{"formula": "SrZn3Ga", "sg": "I4mm", "xc": "HISS+SOC", "DOS within ~0.2 eV of EF [states/eV per atom]": 0.356}
{"formula": "NbSb4", "sg": "C2/c, no. 15", "xc": "HISS", "DOS within ~0.2 eV of EF [states/eV per atom]": 0.349}
{"formula": "CaLuS2", "sg": "P4/mmm", "xc": "LDA+SOC", "DOS within ~0.2 eV of EF [states/eV per atom]": 0.266, "mean Fermi speed [10⁵ m/s]": 8.324}
{"formula": "Zn3SrSi", "sg": "I4mm, no. 107", "xc": "MS-PBEl", "remark": "doubtful", "DOS within ~0.2 eV of EF [states/eV per atom]": 0.295}